Calculated properties

At the r2SCAN on HSE06 geometries level, O(C) in 4H-silicon carbide (4H polytype, charge +1, spin 1/2, on the hexagonal site of C, about Cs symmetry, nucleus: C with 4 Si at 1.88 to 1.89 Å, 4.59 Å from the atom with the most spin) (remark: in a test radical the isotropic part was over 25% off the all-electron value) shows an isotropic ¹³C hyperfine coupling a of 18.2 MHz and an axial ¹³C hyperfine coupling b (A∥ = a + 2b) of 1.66 MHz.